Calculated properties

Q: What does r2SCAN+rVV10 give for CrO2Cl2 [P21]?
A: The calculated least direct gap is 2.56 eV.

Experiment gives VO(OH) (montroseite, Pnma) a density of 4 g/cm³.
Task: estimate the r2SCANh result for VO(OH) [Pc, no. 7].
Answer: calculated least direct gap 1.74 eV and density 4.24 g/cm³

Task: estimate the HSEsol result for NaAgAl2S4 [Pc, no. 7].
Answer: calculated least direct gap 3.88 eV, density 2.99 g/cm³ and energy above competing phases 12 meV/atom

Task: estimate the HSE06 result for Li2MgSiS4 [Pmn21, no. 31].
Answer: calculated least direct gap 4.50 eV

Q: What does r2SCANh give for Mg2SnP2Te [Cmc21, no. 36]?
A: The calculated least direct gap is 1.21 eV, the density is 3.61 g/cm³ and the energy above competing phases is 41 meV/atom.

Task: estimate the r²SCAN result for ZrCCl8 [P-1, no. 2].
Answer: calculated least direct gap 4.24 eV

Task: estimate the r²SCAN result for double perovskite LiLa2OsO6.
Answer: calculated least direct gap 1.19 eV

Q: What does HSE06 give for CsAlTe2 [I4/mcm, no. 140]?
A: The calculated least direct gap is 3.00 eV and the density is 4.52 g/cm³.